Computed values

| crystal | symmetry | system | functional | WF [eV] |
|---|---|---|---|---|
| (01-13)-oriented Sc3As2Te surface | P-3m1 | - | DFT (PBEsol) | 3.9 |
| (130)-oriented MnNiSn surface | Cmcm | - | DFT (r2SCAN) | 4.5 |
| GdFeNi2Cu2 | Cmmm | (100) surface | DFT (r2SCAN) | 3.9 |
| (0001)-oriented LuYCo4 surface | P-3m1 | - | DFT (r2SCAN) | 2.6 |
| (100)-oriented Y3Ta3OsIr4PtSb6 surface | Pmm2 | - | DFT (r2SCAN) | 4.0 |
| (110)-oriented Lu3GaN surface | Pm-3m | - | DFT (r2SCAN) | 2.9 |
| MnFeRu2Ga2 | P-3m1 | (11-20) surface | DFT (r2SCAN) | 4.7 |
| (100)-oriented Ta4O surface | I4/mmm | - | DFT (PBEsol) | 4.1 |
| (12-32)-oriented Sn3SbAs2 surface | P-3m1 | - | r²SCAN+rVV10 | 4.5 |
| (10-11)-oriented Ti3Ru3SiP2 surface | P-62m | - | r²SCAN+rVV10 | 3.7 |
| DyMgPdAg | F-43m | (210) surface | DFT (r2SCAN) | 3.6 |
| (100)-oriented Ti3Mo surface | Immm | - | DFT (r2SCAN) | 4.4 |
| Ag3CdIn4 | I4/mmm | (112) surface | r²SCAN+rVV10 | 4.2 |
| Li2Ga | Cmcm | (100) surface | DFT (r2SCAN) | 2.6 |
| (10-1)-oriented Mo2S3 surface | P-1 | - | r²SCAN+rVV10 | 4.7 |
| (116)-oriented ZnGa3Al2As6 surface | P-4m2 | - | DFT (r2SCAN) | 5.3 |